Simulation summary

When KCs$_{2}$Cl$_{3}$ [P$\bar{3}$m1, trigonal] is calculated with hybrid DFT (HSE06), the calculated minimum vertical gap between the valence and conduction bands is 6.29 eV and the calculated band gap including spin-orbit coupling is 6.26 eV.
We ran r2SCAN+rVV10 on C$_{10}$H$_{5}$FO$_{3}$ [P$\bar{1}$, triclinic] and found that its incompressibility is 16 GPa.
We ran r2SCAN+rVV10 on Na3La3SnS8 [R-3m] and found that its minimum Sn–S interatomic distance is 2.61 Å, its minimum La–S interatomic distance is 2.85 Å and its minimum Na–S interatomic distance is 2.90 Å.
We ran DFT (r2SCAN) on InHo$_{3}$N [Pm$\bar{3}$m, cubic] and found that its ħω_p (intraband, unscreened) is 3.31 eV, its lowest plasmon energy is 0.75 eV, its onset of interband transitions is 1.14 eV, its width of the transparency window above the plasmon is 0.38 eV, its percentage of solar radiation absorbed by an opaque slab is 52 % and its visible light transmission (VLT) through a 10 nm film is 19 %.